According to SCAN, Al2SiO5 (space group Cmcm, orthorhombic) (remark: doubtful: it includes the strain energy of another functional's geometry) has a relative energy vs. the P-1 polymorph of 107.6 meV per atom.

According to PBE+D3, AlCu (space group R-3m, rhombohedral) (remark: doubtful: it includes the strain energy of another functional's geometry) has a relative energy vs. the P-1 polymorph of 62.82 meV per atom.